First-principles data

With PBE0, we obtain for Zn2SSe (No. 156) a computed band gap of 2.98 eV.